First-principles data

Within DFT (r2SCAN), SrY4As4 (I4/mmm, #139) is found to have a total magnetic moment per atom of 0.1 μ_B/atom.

ordered TlI1.5Br0.5 (P4/nmm, #129) was studied in r2SCAN+rVV10, where its ρ_calc equals 5.99 g/cm3, its decomposition energy (negative if stable) equals 27 meV/atom and its crystal binding energy relative to isolated atoms equals 2.30 eV per atom.

Within DFT (r2SCAN), RbCaICl2 (Cmcm, #63) is found to have a V/N of 34 Å^3/atom.

Within phonons alone in PBEsol, at 300 K, RuRhAl2 (Fm-3m, #225) is found to have an electronic mean free path ℓ at T = 300 K of 39.7 nm.